First-principles data

Compound  Symmetry  System  expt.  Functional  Result
α-gallium(III) oxide  -  neutral Li_i, 40-atom cell  undoped Ga2O3 (α, corundum, R-3c): band gap 5.1 eV  PBEsol  calculated largest energy gap near the Fermi level 2.697 eV; calculated electronic gap between occupied and empty levels 0.000 eV
tetragonal Al2 Co1 Ni1  P4/mmm, #123  (110) surface plane, 5.9 Å film  -  r²SCAN  electronic DOS in a window of about ±0.2 eV centered on the Fermi energy 0.585 states/eV per atom
CaF2  Fm-3m  neutral F vacancy, 24-atom cell, Ca-rich  -  PBE  energy of formation 0.7 eV
monoclinic In1 Sn1  C2/m, #12  (010) surface plane, 8.4 Å film  -  PBEsol  vacuum work function 4.0 eV